First-principles data

| crystal | symmetry | system | functional | remark | result | experimental value |
|---|---|---|---|---|---|---|
| polar orthorhombic (Pca21) HfO2 with La on 12.5% of the cation sites and compensating vacancies on 3.12% of the O sites, with the dopants filling adjacent cation planes in turn, normal to the polar phase's a axis | - | stress-free, Hf28La4O62 cell | DFT (r2SCAN) | not checked against measurements | lattice constant a 5.299 angstrom; b lattice parameter 5.120 angstrom; unit-cell parameter c 5.130 angstrom | - |
| rock salt GaN with Li on 8.33% of the cation sites and Zr on 16.7% of the cation sites | - | stress-free, one quasi-random Ga36Zr8Li4N48 cell | r²SCAN+rVV10 | not checked against measurements | lattice constant a 4.307 angstrom | - |
| perovskite BaZrO3 with 1 Mg and 2 Ta both substituting for Zr per 8 formula units | - | most stable configuration found, fully relaxed, P4/mmm symmetry, pseudocubic a ≤ b ≤ c | r²SCAN+rVV10 | not checked against measurements; its symmetry isn't settled | a 4.142 angstrom; b-axis lattice constant 4.161 angstrom; c-axis length 4.161 angstrom; formula unit volume V_fu 71.71 Å3; average bond angle at anions shared by neighboring octahedra 180.0 ° | - |
| rock salt ZnO with Se on 2.08% of the anion sites | - | fully relaxed Zn48O47Se supercell | r²SCAN+rVV10 | not checked against measurements | lattice constant a 4.281 angstrom | - |
| magnesium fluoride | P4_2/mnm, tetragonal | rutile-type | RPBE | - | a 4.770 angstrom; c-axis length 3.125 angstrom | a = 4.64, c = 3.06 Å (rutile) |
| Bi/Sc co-doped CaTiO3 perovskite (1 Bi replacing Ca and 1 Sc replacing Ti per 8 f.u.) | - | single quasirandom supercell with P1 symmetry at zero stress, pseudocubic axes a, b, c from shortest to longest | DFT (PBEsol) | not checked against measurements | a 3.829 angstrom; b-axis lattice constant 3.840 angstrom; c-axis length 3.843 angstrom; formula unit volume V_fu 56.49 Å3 | - |
| GaN in the NaCl (B1) structure containing 16.7% chromium on the metal sites | - | no applied stress, one SQS realization with cell contents Ga40Cr8N48 | r²SCAN+rVV10 | not checked against measurements; an electronic state is unsure | lattice constant a 4.204 angstrom | - |
| GdScO3 crystallized in a perovskite lattice | - | Pnma phase, (110) film biaxially strained by +2%, pseudocubic setting with a ≤ b | DFT (PBEsol) | not checked against measurements | a 3.920 angstrom; b-axis lattice constant 3.920 angstrom; c-axis length 4.018 angstrom; formula unit volume V_fu 61.66 Å3; average bond angle at anions shared by neighboring octahedra 141.0 °; max. cell-angle deviation from 90° 2.9 ° | - |
| anatase TiO2 with 1 In for Ti and 1 interstitial H in 16 formula units | - | lowest arrangement found, stress-free, space group Pm, the ideal anatase cell's axes a ≤ b | r²SCAN+rVV10 | not checked against measurements | a 3.780 angstrom; b-axis lattice constant 3.814 angstrom; c-axis length 9.623 angstrom; formula unit volume V_fu 34.68 Å3; max. cell-angle deviation from 90° 0.1 ° | - |
| layered hexagonal (held flat) AlN with Mg on 16.7% of the cation sites and Hf on 16.7% of the cation sites | - | clamped to the wurtzite phase's (0001) plane at -1% biaxial strain, one quasi-random Al32Mg8Hf8N48 cell | DFT (r2SCAN) | not checked against measurements | lattice constant a 3.207 angstrom; unit-cell parameter c 4.587 angstrom | - |
| GaN, layered hexagonal, buckling suppressed by constraint, cation-site dopants Be (8.33%) and Hf (8.33%) | - | no applied stress, one SQS realization with cell contents Ga40Be4Hf4N48 | DFT (r2SCAN) | not checked against measurements | lattice constant a 3.296 angstrom; unit-cell parameter c 4.791 angstrom | - |
| polar orthorhombic (Pca21) Hf0.5Zr0.5O2 with Sr on 3.12% of the cation sites and W on 3.12% of the cation sites | - | no applied stress, one SQS realization with cell contents Hf15Zr15SrWO64 | DFT (PBEsol) | not checked against measurements | lattice constant a 5.255 angstrom; b lattice parameter 5.049 angstrom; unit-cell parameter c 5.073 angstrom | - |
| polar orthorhombic (Pca21) ZrO2 with Ge on 3.12% of the cation sites and Sn on 3.12% of the cation sites | - | no applied stress, one SQS realization with cell contents Zr30GeSnO64 | r²SCAN+rVV10 | not checked against measurements | lattice constant a 5.286 angstrom; b lattice parameter 5.049 angstrom; unit-cell parameter c 5.077 angstrom | - |
| layered hexagonal (held flat) AlN with Mg on 25% of the cation sites and V on 12.5% of the cation sites | - | stress-free, one quasi-random Al30Mg12V6N48 cell | DFT (PBEsol) | not checked against measurements | lattice constant a 3.369 angstrom; unit-cell parameter c 4.180 angstrom | - |
| Ca-substituted ZnO in the layered hexagonal phase, kept flat, with Ca at 41.7% cation-site occupancy | - | no applied stress, one SQS realization with cell contents Zn28Ca20O48 | DFT (PBEsol) | not checked against measurements | lattice constant a 3.636 angstrom; unit-cell parameter c 4.618 angstrom | - |
| layered hexagonal (held flat) AlN with Zr on 6.25% of the cation sites and compensating vacancies on 2.08% of the cation sites | - | clamped to the wurtzite phase's (0001) plane at +1% biaxial strain, one quasi-random Al44Zr3N48 cell | r²SCAN+rVV10 | not checked against measurements | lattice constant a 3.180 angstrom; unit-cell parameter c 4.385 angstrom | - |
| beryllium and silicon co-doped GaN, rocksalt phase, at 12.5% and 12.5% of the cation sites, respectively | - | no applied stress, one SQS realization with cell contents Ga36Be6Si6N48 | r²SCAN+rVV10 | not checked against measurements | lattice constant a 4.161 angstrom | - |
| sodium and aluminum co-doped ZnO, rocksalt phase, at 25% and 25% of the cation sites, respectively | - | no applied stress, one SQS realization with cell contents Zn24Na12Al12O48 | DFT (r2SCAN) | not checked against measurements | lattice constant a 4.262 angstrom | - |
| yttrium-doped rocksalt ZnO, dopant site fraction 12.5%, compensating cation-vacancy site fraction 6.25% | - | no applied stress, one SQS realization with cell contents Zn39Y6O48 | DFT (r2SCAN) | not checked against measurements | lattice constant a 4.355 angstrom | - |
| polar Pca2₁ ZrO2 with cation-site Al and anion-site H fractions of 6.25% and 3.12% respectively | - | no applied stress, one SQS realization with cell contents Zr30Al2O62H2 | DFT (r2SCAN) | not checked against measurements | lattice constant a 5.285 angstrom; b lattice parameter 5.044 angstrom; unit-cell parameter c 5.059 angstrom | - |
| Ca-Ge codoped zincblende AlN with 25% and 25% of the cations replaced, respectively | - | no applied stress, one SQS realization with cell contents Al24Ca12Ge12N48 | DFT (LDA) | not checked against measurements | lattice constant a 4.559 angstrom | - |
| zinc and molybdenum co-doped GaN, rocksalt phase, at 25% and 8.33% of the cation sites, respectively | - | no applied stress, one SQS realization with cell contents Ga32Zn12Mo4N48 | DFT (LDA) | not checked against measurements | lattice constant a 4.233 angstrom | - |
| Al0.75Sc0.25N, layered hexagonal, buckling suppressed by constraint, cation-site dopants Mg (2.08%) and Hf (2.08%) | - | no applied stress, one SQS realization with cell contents Al34Sc12HfMgN48 | DFT (PBEsol) | not checked against measurements | lattice constant a 3.414 angstrom; unit-cell parameter c 4.264 angstrom | - |
| Sr-Hf codoped zincblende GaN with 12.5% and 12.5% of the cations replaced, respectively | - | no applied stress, one SQS realization with cell contents Ga36Sr6Hf6N48 | DFT (LDA) | not checked against measurements | lattice constant a 4.629 angstrom | - |